Simulation summary

Na2 Se1 Sn1 Te3 Zn1 (Cm) by r2SCAN → mean distance d_avg of the 4 nearest atoms from the Na site 3.000 Å
Ga2 Na2 S3 Se1 (C2) by HSE06 → mean distance d_avg of the 4 nearest atoms from the Na site 2.810 Å
Cl5 Cr1 Na2 O1 (Cm) by HSE06 → mean distance d_avg of the 4 nearest atoms from the Na site 2.756 Å
La1 Na1 O6 Ti2 (C2/m) by HSE06 → mean distance d_avg of the 4 nearest atoms from the Na site 2.373 Å